Computed values

Q: What does RPBE + harmonic transition-state theory on rescaled r2SCAN geometries and vibrations give for interstitial P (P<sub>i</sub>) diffusion in titanium disilicide (TiSi<sub>2</sub>) [No. 63] (in its stable configuration P displaces Si and occupies its site, along [001], where diffusion is fastest, PH<sub>3</sub> and H<sub>2</sub> partial pressures of 1 bar each, dilute limit assumed, compound formation neglected) (remark: not checked against measurements; the lowest interstitial has a host atom off its site, which may take a high barrier to reach; in the undisturbed crystal it would dissolve less, bind to vacancies more strongly and perhaps move faster; one saddle of the network is mostly a move of host atoms, with an assumed prefactor; a lower path may have been missed; reaching this path from the most stable site may cost more)?
A: The base-10 logarithm of the permeability in atoms per meter per second at 100 °C is -45.6, the base-10 logarithm of the permeability in atoms per meter per second at 400 °C is -15.3 and the base-10 logarithm of the permeability in atoms per meter per second at 800 °C is -1.0.

Task: estimate the r2SCAN + harmonic transition-state theory result for interstitial O (O<sub>i</sub>) diffusion in Ti<sub>2</sub>CN [No. 141] (in its stable configuration O displaces N and occupies its site, along [001], where diffusion is fastest, H<sub>2</sub>O and H<sub>2</sub> partial pressures of 1 bar each, dilute limit assumed, compound formation neglected) (remark: not checked against measurements; the lowest interstitial has a host atom off its site, which may take a high barrier to reach; in the undisturbed crystal it would dissolve less, bind to vacancies much more strongly and perhaps move faster; reaching this path from the most stable site may cost more).
Answer: base-10 logarithm of the permeability in atoms per meter per second at 100 °C -45.2, base-10 logarithm of the permeability in atoms per meter per second at 400 °C -16.1 and base-10 logarithm of the permeability in atoms per meter per second at 800 °C -2.6

Task: estimate the r2SCAN + harmonic transition-state theory result for interstitial F (F<sub>i</sub>) diffusion in tantalum hemicarbide (Ta<sub>2</sub>C) [No. 164] (fastest diffusion direction, in the (001) plane, p(HF) = p(H<sub>2</sub>) = 1 bar, assuming a dilute solution and no compound formation) (remark: not checked against measurements; one saddle of the network is mostly a move of host atoms, with an assumed prefactor).
Answer: base-10 logarithm of the permeability in atoms per meter per second at 100 °C -31.2, base-10 logarithm of the permeability in atoms per meter per second at 400 °C -9.6 and base-10 logarithm of the permeability in atoms per meter per second at 800 °C 0.5

Task: estimate the r2SCAN+rVV10 + harmonic transition-state theory on rescaled r2SCAN geometries and vibrations result for interstitial P (P<sub>i</sub>) diffusion in aluminum (Al) [No. 225] (exposed to P2 at 1 bar, extrapolated from infinite dilution, ignoring compound formation) (remark: not checked against measurements; the barrier differs much at the rougher settings that chose the path).
Answer: base-10 logarithm of the permeability in atoms per meter per second at 100 °C -6.7, base-10 logarithm of the permeability in atoms per meter per second at 400 °C 4.0 and base-10 logarithm of the permeability in atoms per meter per second at 800 °C 9.0

Task: estimate the RPBE + harmonic transition-state theory on rescaled r2SCAN geometries and vibrations result for He migration by the interstitial mechanism in Ti2AlC [P63/mmc] (in the fastest direction, within the (001) plane, under 1 bar of He, as if the solution stayed dilute and no compound formed) (remark: not checked against measurements).
Answer: base-10 logarithm of the permeability in atoms per meter per second at 100 °C -24.6, base-10 logarithm of the permeability in atoms per meter per second at 400 °C -6.5 and base-10 logarithm of the permeability in atoms per meter per second at 800 °C 2.0

Q: What does r2SCAN+rVV10 + harmonic transition-state theory on rescaled r2SCAN geometries and vibrations give for interstitial He (He<sub>i</sub>) diffusion in titanium aluminide (TiAl) [No. 123] (maximum over directions, along [001], 1 bar of helium, treated as a dilute solid solution with no compound phases) (remark: not checked against measurements; run without spin, though r2SCAN would give the crystal moments)?
A: The base-10 logarithm of the permeability in atoms per meter per second at 100 °C is -35.7, the base-10 logarithm of the permeability in atoms per meter per second at 400 °C is -12.4 and the base-10 logarithm of the permeability in atoms per meter per second at 800 °C is -1.6.

Q: What does RPBE + harmonic transition-state theory on rescaled r2SCAN geometries and vibrations give for O migration by the interstitial mechanism in ZrB2 [P6/mmm] (in the fastest direction, within the (001) plane, under 1 bar of O2, as if the solution stayed dilute and no compound formed) (remark: not checked against measurements)?
A: The base-10 logarithm of the permeability in atoms per meter per second at 100 °C is -20.9, the base-10 logarithm of the permeability in atoms per meter per second at 400 °C is -3.9 and the base-10 logarithm of the permeability in atoms per meter per second at 800 °C is 4.2.

Q: What does r2SCAN + harmonic transition-state theory give for interstitial B (B<sub>i</sub>) diffusion in ditantalum nitride (Ta<sub>2</sub>N) [No. 162] (resting configuration: B substituting for N, displaced N atom pushed off its site, maximum-diffusivity direction within the (001) plane, P_B<sub>2</sub>H<sub>6</sub> = P_H<sub>2</sub> = 1 bar, dilute solution assumed, no compound formed) (remark: not checked against measurements; the lowest interstitial has a host atom off its site, which may take a high barrier to reach; in the undisturbed crystal it would dissolve less, bind to vacancies more strongly and perhaps move faster; reaching this path from the most stable site may cost more; beyond the dilute limit, so only a formal value)?
A: The base-10 logarithm of the permeability in atoms per meter per second at 100 °C is -13.8, the base-10 logarithm of the permeability in atoms per meter per second at 400 °C is 4.5 and the base-10 logarithm of the permeability in atoms per meter per second at 800 °C is 13.1.

Task: estimate the PBEsol + harmonic transition-state theory on rescaled r2SCAN geometries and vibrations result for Cl migration by the interstitial mechanism in MoSi2 [I4/mmm] (on the way Cl takes a site of Si and pushes that atom out, in the fastest direction, within the (001) plane, under 1 bar each of HCl and H2, as if the solution stayed dilute and no compound formed) (remark: not checked against measurements; one saddle of the network is mostly a move of host atoms, with an assumed prefactor).
Answer: base-10 logarithm of the permeability in atoms per meter per second at 100 °C -117.7, base-10 logarithm of the permeability in atoms per meter per second at 400 °C -57.4 and base-10 logarithm of the permeability in atoms per meter per second at 800 °C -29.4

Task: estimate the r2SCAN + harmonic transition-state theory result for interstitial S (S<sub>i</sub>) diffusion in trinickel silicide (Ni<sub>3</sub>Si) [No. 221] (in 1 bar H<sub>2</sub>S + 1 bar H<sub>2</sub>, dilute limit assumed, compound phases excluded) (remark: not checked against measurements; the small cell strains the interstitial, raising its energy; the small cell strains the saddle, raising its energy; one hop wasn't confirmed by a DFT saddle, so a barrier may be higher).
Answer: base-10 logarithm of the permeability in atoms per meter per second at 100 °C -45.9, base-10 logarithm of the permeability in atoms per meter per second at 400 °C -16.6 and base-10 logarithm of the permeability in atoms per meter per second at 800 °C -2.9

Task: estimate the PBEsol + harmonic transition-state theory on rescaled r2SCAN geometries and vibrations result for interstitial F (F<sub>i</sub>) diffusion in tungsten carbide (WC) [No. 187] (kick-out path with F replacing lattice C, fastest axis [001], F<sub>2</sub> pressure of 1 bar, dilute limit, compound formation neglected) (remark: not checked against measurements; a lower path may have been missed).
Answer: base-10 logarithm of the permeability in atoms per meter per second at 100 °C -64.3, base-10 logarithm of the permeability in atoms per meter per second at 400 °C -27.5 and base-10 logarithm of the permeability in atoms per meter per second at 800 °C -10.4

Task: estimate the PBEsol + harmonic transition-state theory on rescaled r2SCAN geometries and vibrations result for interstitial Ar (Ar<sub>i</sub>) diffusion in zirconium disilicide (ZrSi<sub>2</sub>) [No. 63] (relaxed Ar substitutes for Si and expels it, transport along [100] (fastest), at 1 bar of Ar, treated as a dilute solution with no compound forming) (remark: not checked against measurements; the small cell strains the saddle, raising its energy; one saddle of the network is mostly a move of host atoms, with an assumed prefactor; reaching this path from the most stable site may cost more).
Answer: base-10 logarithm of the permeability in atoms per meter per second at 100 °C -105.5, base-10 logarithm of the permeability in atoms per meter per second at 400 °C -51.8 and base-10 logarithm of the permeability in atoms per meter per second at 800 °C -26.8

Task: estimate the r2SCAN+rVV10 + harmonic transition-state theory on rescaled r2SCAN geometries and vibrations result for interstitial Cl (Cl<sub>i</sub>) diffusion in dititanium nitride (Ti<sub>2</sub>N) [No. 136] (in its stable configuration Cl displaces N and occupies its site, along [001], where diffusion is fastest, Cl<sub>2</sub> pressure of 1 bar, dilute limit assumed, compound formation neglected) (remark: not checked against measurements; the lowest interstitial has a host atom off its site, which may take a high barrier to reach; in the undisturbed crystal it would dissolve less, bind to vacancies more strongly and perhaps move faster; one saddle of the network is mostly a move of host atoms, with an assumed prefactor; reaching this path from the most stable site may cost more).
Answer: base-10 logarithm of the permeability in atoms per meter per second at 100 °C -5.4, base-10 logarithm of the permeability in atoms per meter per second at 400 °C 4.6 and base-10 logarithm of the permeability in atoms per meter per second at 800 °C 9.3

Task: estimate the RPBE + harmonic transition-state theory on rescaled r2SCAN geometries and vibrations result for interstitial I (I<sub>i</sub>) diffusion in titanium trialuminide (TiAl<sub>3</sub>) [No. 139] (I on the Al site with that Al atom displaced, fastest direction (nearly isotropic), 1 bar I2, dilute limit, no compound formation) (remark: not checked against measurements; the lowest interstitial has a host atom off its site, which may take a high barrier to reach; a lower, broken-up form of the interstitial isn't counted; the small cell strains the saddle, raising its energy; one saddle of the network is mostly a move of host atoms, with an assumed prefactor; a lower path may have been missed; reaching this path from the most stable site may cost more).
Answer: base-10 logarithm of the permeability in atoms per meter per second at 100 °C -81.6, base-10 logarithm of the permeability in atoms per meter per second at 400 °C -37.6 and base-10 logarithm of the permeability in atoms per meter per second at 800 °C -17.1

Task: estimate the RPBE + harmonic transition-state theory on rescaled r2SCAN geometries and vibrations result for interstitial P (P<sub>i</sub>) diffusion in tungsten disilicide (WSi<sub>2</sub>) [No. 139] (P kicks out Si and occupies its site en route, parallel to [001], the direction of fastest transport, in 1 bar PH<sub>3</sub> + 1 bar H<sub>2</sub>, dilute-solution approximation, ignoring compound precipitation) (remark: not checked against measurements; reaching this path from the most stable site may cost more).
Answer: base-10 logarithm of the permeability in atoms per meter per second at 100 °C -75.0, base-10 logarithm of the permeability in atoms per meter per second at 400 °C -31.0 and base-10 logarithm of the permeability in atoms per meter per second at 800 °C -10.4

Task: estimate the r2SCAN+rVV10 + harmonic transition-state theory on rescaled r2SCAN geometries and vibrations result for interstitial F (F<sub>i</sub>) diffusion in pentatitanium trisilicide (Ti<sub>5</sub>Si<sub>3</sub>) [No. 193] (HF/H<sub>2</sub> atmosphere with 1 bar of each gas, along the fastest direction [001], extrapolated from the dilute regime assuming no compound forms) (remark: not checked against measurements; beyond the dilute limit, so only a formal value).
Answer: base-10 logarithm of the permeability in atoms per meter per second at 100 °C 12.6, base-10 logarithm of the permeability in atoms per meter per second at 400 °C 14.6 and base-10 logarithm of the permeability in atoms per meter per second at 800 °C 15.6

Q: What does RPBE + harmonic transition-state theory on rescaled r2SCAN geometries and vibrations give for interstitial Br (Br<sub>i</sub>) diffusion in nickel monosilicide (NiSi) [No. 62] (in its stable configuration Br displaces Si and occupies its site, along [010], where diffusion is fastest, Br<sub>2</sub> pressure of 1 bar, dilute limit assumed, compound formation neglected) (remark: not checked against measurements; the small cell strains the interstitial, raising its energy; the small cell strains the saddle, raising its energy; one saddle of the network is mostly a move of host atoms, with an assumed prefactor; reaching this path from the most stable site may cost more)?
A: The base-10 logarithm of the permeability in atoms per meter per second at 100 °C is -79.7, the base-10 logarithm of the permeability in atoms per meter per second at 400 °C is -36.4 and the base-10 logarithm of the permeability in atoms per meter per second at 800 °C is -16.4.

Task: estimate the PBEsol + harmonic transition-state theory on rescaled r2SCAN geometries and vibrations result for interstitial Br (Br<sub>i</sub>) diffusion in dinickel silicide (Ni<sub>2</sub>Si) [No. 62] (in its stable configuration Br displaces Si and occupies its site, along [001], where diffusion is fastest, Br<sub>2</sub> pressure of 1 bar, dilute limit assumed, compound formation neglected) (remark: not checked against measurements; the whole cell distorts with the interstitial, so it may depend much on the cell's size; the small cell strains the interstitial, raising its energy; the small cell strains the saddle, raising its energy; the whole cell distorts at a saddle, so it may depend much on the cell's size; one saddle of the network is mostly a move of host atoms, with an assumed prefactor; an unconverged hop may be higher; a lower path may have been missed).
Answer: base-10 logarithm of the permeability in atoms per meter per second at 100 °C -90.8, base-10 logarithm of the permeability in atoms per meter per second at 400 °C -42.7 and base-10 logarithm of the permeability in atoms per meter per second at 800 °C -20.3

Q: What does r2SCAN + harmonic transition-state theory give for interstitial F (F<sub>i</sub>) diffusion in gold (Au) [No. 225] (exposed to F<sub>2</sub> at 1 bar, extrapolated from infinite dilution, ignoring compound formation) (remark: not checked against measurements; beyond the dilute limit, so only a formal value)?
A: The base-10 logarithm of the permeability in atoms per meter per second at 100 °C is 15.9.

Q: What does PBEsol + harmonic transition-state theory on rescaled r2SCAN geometries and vibrations give for Br migration by the interstitial mechanism in PtAl2 [Fm-3m] (at rest Br takes a site of Pt and pushes that atom out, under 1 bar of Br2, as if the solution stayed dilute and no compound formed) (remark: not checked against measurements; the lowest interstitial has a host atom off its site, which may take a high barrier to reach; in the undisturbed crystal it would dissolve less, bind to vacancies much more strongly and perhaps move faster; one saddle of the network is mostly a move of host atoms, with an assumed prefactor; reaching this path from the most stable site may cost more)?
A: The base-10 logarithm of the permeability in atoms per meter per second at 100 °C is -27.1, the base-10 logarithm of the permeability in atoms per meter per second at 400 °C is -6.8 and the base-10 logarithm of the permeability in atoms per meter per second at 800 °C is 2.7.

Task: estimate the RPBE + harmonic transition-state theory on rescaled r2SCAN geometries and vibrations result for H migration by the interstitial mechanism in TiTaN2 [I41/amd] (no tunneling, in the fastest direction, within the (001) plane, under 1 bar of H2, as if the solution stayed dilute and no compound formed) (remark: not checked against measurements; the real crystal is probably full of vacancies, unlike this ideal one).
Answer: base-10 logarithm of the permeability in atoms per meter per second at 100 °C -21.7, base-10 logarithm of the permeability in atoms per meter per second at 400 °C -3.6 and base-10 logarithm of the permeability in atoms per meter per second at 800 °C 4.8

Task: estimate the PBEsol + harmonic transition-state theory on rescaled r2SCAN geometries and vibrations result for interstitial O (O<sub>i</sub>) diffusion in vanadium aluminum carbide (V<sub>2</sub>AlC) [No. 194] (fastest diffusion direction, in the (001) plane, p(H<sub>2</sub>O) = p(H<sub>2</sub>) = 1 bar, assuming a dilute solution and no compound formation) (remark: not checked against measurements; one saddle of the network is mostly a move of host atoms, with an assumed prefactor; beyond the dilute limit, so only a formal value).
Answer: base-10 logarithm of the permeability in atoms per meter per second at 100 °C 3.4, base-10 logarithm of the permeability in atoms per meter per second at 400 °C 10.8 and base-10 logarithm of the permeability in atoms per meter per second at 800 °C 14.5

Q: What does RPBE + harmonic transition-state theory on rescaled r2SCAN geometries and vibrations give for interstitial He (He<sub>i</sub>) diffusion in nickel disilicide (NiSi<sub>2</sub>) [No. 225] (He takes an Si lattice site and ejects that atom along the path, under 1 bar of He gas, ideal dilute solution with no compound formed) (remark: not checked against measurements; a lower path may have been missed)?
A: The base-10 logarithm of the permeability in atoms per meter per second at 100 °C is -47.7, the base-10 logarithm of the permeability in atoms per meter per second at 400 °C is -19.0 and the base-10 logarithm of the permeability in atoms per meter per second at 800 °C is -5.7.

Task: estimate the r2SCAN + harmonic transition-state theory result for interstitial P (P<sub>i</sub>) diffusion in OsAl [No. 221] (in 1 bar PH<sub>3</sub> + 1 bar H<sub>2</sub>, dilute limit assumed, compound phases excluded) (remark: not checked against measurements).
Answer: base-10 logarithm of the permeability in atoms per meter per second at 100 °C -33.6, base-10 logarithm of the permeability in atoms per meter per second at 400 °C -8.3 and base-10 logarithm of the permeability in atoms per meter per second at 800 °C 3.6

Q: What does RPBE + harmonic transition-state theory on rescaled r2SCAN geometries and vibrations give for interstitial S (S<sub>i</sub>) diffusion in iridium oxide (IrO<sub>2</sub>) [No. 136] (in its stable configuration S displaces O and occupies its site, along [001], where diffusion is fastest, H<sub>2</sub>S and H<sub>2</sub> partial pressures of 1 bar each, dilute limit assumed, compound formation neglected) (remark: not checked against measurements)?
A: The base-10 logarithm of the permeability in atoms per meter per second at 100 °C is -61.7, the base-10 logarithm of the permeability in atoms per meter per second at 400 °C is -25.5 and the base-10 logarithm of the permeability in atoms per meter per second at 800 °C is -8.5.

Q: What does r2SCAN+rVV10 + harmonic transition-state theory on rescaled r2SCAN geometries and vibrations give for interstitial P (P<sub>i</sub>) diffusion in cobalt aluminide (CoAl) [No. 221] (in 1 bar PH<sub>3</sub> + 1 bar H<sub>2</sub>, dilute limit assumed, compound phases excluded) (remark: not checked against measurements; run without spin, though r2SCAN would give the crystal moments; the small cell strains the interstitial, raising its energy; the small cell strains the saddle, raising its energy)?
A: The base-10 logarithm of the permeability in atoms per meter per second at 100 °C is -62.9, the base-10 logarithm of the permeability in atoms per meter per second at 400 °C is -24.6 and the base-10 logarithm of the permeability in atoms per meter per second at 800 °C is -6.8.

Q: What does r2SCAN+rVV10 + harmonic transition-state theory on rescaled r2SCAN geometries and vibrations give for F migration by the interstitial mechanism in Nb2N [P-31m] (in the fastest direction, within the (001) plane, under 1 bar each of HF and H2, as if the solution stayed dilute and no compound formed) (remark: not checked against measurements; one hop wasn't confirmed by a DFT saddle, so a barrier may be higher)?
A: The base-10 logarithm of the permeability in atoms per meter per second at 100 °C is -16.4, the base-10 logarithm of the permeability in atoms per meter per second at 400 °C is -1.4 and the base-10 logarithm of the permeability in atoms per meter per second at 800 °C is 5.6.

Q: What does r2SCAN + harmonic transition-state theory give for interstitial I (I<sub>i</sub>) diffusion in IrAl [No. 221] (exposed to I2 at 1 bar, extrapolated from infinite dilution, ignoring compound formation) (remark: not checked against measurements; the real crystal is probably full of vacancies, unlike this ideal one; the small cell strains the interstitial, raising its energy; the small cell strains the saddle, raising its energy)?
A: The base-10 logarithm of the permeability in atoms per meter per second at 100 °C is -194.1, the base-10 logarithm of the permeability in atoms per meter per second at 400 °C is -99.8 and the base-10 logarithm of the permeability in atoms per meter per second at 800 °C is -56.1.

Task: estimate the RPBE + harmonic transition-state theory on rescaled r2SCAN geometries and vibrations result for interstitial I (I<sub>i</sub>) diffusion in tungsten (W) [No. 223] (exposed to I2 at 1 bar, extrapolated from infinite dilution, ignoring compound formation) (remark: not checked against measurements; the small cell strains the interstitial, raising its energy; the small cell strains the saddle, raising its energy).
Answer: base-10 logarithm of the permeability in atoms per meter per second at 100 °C -151.5, base-10 logarithm of the permeability in atoms per meter per second at 400 °C -76.5 and base-10 logarithm of the permeability in atoms per meter per second at 800 °C -41.6

Task: estimate the r2SCAN + harmonic transition-state theory result for interstitial Cl (Cl<sub>i</sub>) diffusion in RuTi [No. 221] (exposed to Cl<sub>2</sub> at 1 bar, extrapolated from infinite dilution, ignoring compound formation) (remark: not checked against measurements).
Answer: base-10 logarithm of the permeability in atoms per meter per second at 100 °C -68.5, base-10 logarithm of the permeability in atoms per meter per second at 400 °C -30.1 and base-10 logarithm of the permeability in atoms per meter per second at 800 °C -12.3

Task: estimate the r2SCAN+rVV10 + harmonic transition-state theory on rescaled r2SCAN geometries and vibrations result for interstitial Br (Br<sub>i</sub>) diffusion in iridium monosilicide (IrSi) [No. 62] (in its stable configuration Br displaces Si and occupies its site, along [010], where diffusion is fastest, HBr and H<sub>2</sub> partial pressures of 1 bar each, dilute limit assumed, compound formation neglected) (remark: not checked against measurements; the lowest interstitial has a host atom off its site, which may take a high barrier to reach; the small cell strains the interstitial, raising its energy; the small cell strains the saddle, raising its energy).
Answer: base-10 logarithm of the permeability in atoms per meter per second at 100 °C -89.0, base-10 logarithm of the permeability in atoms per meter per second at 400 °C -41.8 and base-10 logarithm of the permeability in atoms per meter per second at 800 °C -19.8

Task: estimate the r2SCAN+rVV10 + harmonic transition-state theory on rescaled r2SCAN geometries and vibrations result for O migration by the interstitial mechanism in Ta4N5 [I4/m] (in the fastest direction, along [001], under 1 bar each of H2O and H2, as if the solution stayed dilute and no compound formed) (remark: not checked against measurements).
Answer: base-10 logarithm of the permeability in atoms per meter per second at 100 °C -46.2, base-10 logarithm of the permeability in atoms per meter per second at 400 °C -16.6 and base-10 logarithm of the permeability in atoms per meter per second at 800 °C -2.8